Computed values

Compound & Symmetry & System & Functional & Result \\
\hline
Ti$_5$CN$_4$ & R$\bar{3}$m & - & PBEsol & lattice constant a 2.986 Å; unit-cell parameter c 36.62 Å; theoretical density 5.417 g cm⁻³; ⟨d$_{NN}$⟩ 2.106 Å; d$_{min}$(C–first shell) 2.112 Å; maximum first-shell C–neighbour separation r$_{max}$ 2.112 Å \\
Pb$_2$ZrSnO$_6$ & Amm2 & -1% (100) biaxial strain & r2SCAN & lattice constant a 8.257 Å; b lattice parameter 5.797 Å; unit-cell parameter c 5.879 Å; theoretical density 8.501 g cm⁻³; ⟨d$_{NN}$⟩ 2.102 Å; d$_{min}$(O–first shell) 2.007 Å \\